Li2Ge3ON4 [Cm] / r2SCAN+rVV10 / computed Kane energy of the transition across the least direct gap: 0.96 eV
KLuO2 [R-3m], gap: HSE06, wavelength: 589, thickness: 500 / r²SCAN / computed Kane energy of the transition across the least direct gap: 3.15 eV
Sn2O3 [P2_1/c] / r²SCAN / computed Kane energy of the transition across the least direct gap: 0.00 eV
RbSnAs [P6_3mc] / r2SCAN+rVV10 / computed Kane energy of the transition across the least direct gap: 2.26 eV / computed height of the onset of absorption above the band gap: 0.42 eV
chalcopyrite AgGaS2 / r2SCAN+rVV10 / computed Kane energy of the transition across the least direct gap: 2.15 eV
inverse spinel MgIn2S4 [Imma] / r²SCAN / computed Kane energy of the transition across the least direct gap: 1.98 eV / computed height of the onset of absorption above the band gap: 0.22 eV
HgGa2Se2 [P-6m2] / r2SCAN+rVV10 / computed Kane energy of the transition across the least direct gap: 3.94 eV
BaSbS3 [P2_1/c], gap: G0W0, wavelength: 589, thickness: 500 / r²SCAN / computed Kane energy of the transition across the least direct gap: 0.24 eV
CdSb2Br2 [R-3m] / r²SCAN / computed Kane energy of the transition across the least direct gap: 2.61 eV / computed height of the onset of absorption above the band gap: 0.28 eV
BiGeSbO6 [P312], gap: HSE06, wavelength: 589, thickness: 500 / r²SCAN / computed Kane energy of the transition across the least direct gap: 2.52 eV
AgAsOF4 [I-4] / r2SCAN+rVV10 / computed Kane energy of the transition across the least direct gap: 0.08 eV
BaCdSbH [Pmn2_1] / r²SCAN / computed Kane energy of the transition across the least direct gap: 4.43 eV / computed height of the onset of absorption above the band gap: 0.32 eV
Li2CaTi2N4 [I4_1/acd] / r²SCAN / computed Kane energy of the transition across the least direct gap: 0.09 eV
Li11Si6As5Te22 [C2], gap: HSE06, wavelength: 589, thickness: 30 / r2SCAN+rVV10 / computed Kane energy of the transition across the least direct gap: 0.08 eV
As8O4 [I-42m] / r²SCAN / computed Kane energy of the transition across the least direct gap: 0.00 eV
CsNbS3 [Cmc2_1] / r2SCAN+rVV10 / computed Kane energy of the transition across the least direct gap: 0.00 eV
delafossite CuAlO2 [R-3m] / r2SCAN+rVV10 / computed Kane energy of the transition across the least direct gap: 3.07 eV
RbSnCl3 [Cmcm] / r2SCAN+rVV10 / computed Kane energy of the transition across the least direct gap: 0.80 eV
Sr2MgMoO6 [I4/m] / r²SCAN / computed Kane energy of the transition across the least direct gap: 0.00 eV
NaNbTe2 [P6_3/mmc] / r2SCAN+rVV10 / computed Kane energy of the transition across the least direct gap: 1.85 eV
Cs2BiH [Cmcm] / r²SCAN / computed Kane energy of the transition across the least direct gap: 0.61 eV / computed height of the onset of absorption above the band gap: 0.63 eV
BaGe3Te4 [R-3m] / r2SCAN+rVV10 / computed Kane energy of the transition across the least direct gap: 7.84 eV
Ca3AsCl3 [I4_132] / r²SCAN / computed Kane energy of the transition across the least direct gap: 0.31 eV
Rb2GaBiH2 [Imm2] / r2SCAN+rVV10 / computed Kane energy of the transition across the least direct gap: 0.42 eV / computed height of the onset of absorption above the band gap: 0.17 eV
K4HgAs2 [R-3m] / r2SCAN+rVV10 / computed Kane energy of the transition across the least direct gap: 0.00 eV / computed height of the onset of absorption above the band gap: 0.71 eV
NbI5Cl6 [P-1] / r2SCAN+rVV10 / computed Kane energy of the transition across the least direct gap: 0.48 eV
Hg3Sb2OF6 [C2] / r²SCAN / computed Kane energy of the transition across the least direct gap: 4.54 eV
In4Te3 [Pnnm] / r2SCAN+rVV10 / computed Kane energy of the transition across the least direct gap: 1.46 eV
K2SiAs2 [Ibam] / r²SCAN / computed Kane energy of the transition across the least direct gap: 0.33 eV / computed height of the onset of absorption above the band gap: 0.49 eV
Ca2TiSiO6 [Fm-3m] / r²SCAN / computed Kane energy of the transition across the least direct gap: 0.00 eV
NaCuSe [P6_3/mmc] / r2SCAN+rVV10 / computed Kane energy of the transition across the least direct gap: 4.14 eV
K2AuSb [Cmcm] / r2SCAN+rVV10 / computed Kane energy of the transition across the least direct gap: 0.38 eV / computed height of the onset of absorption above the band gap: 0.42 eV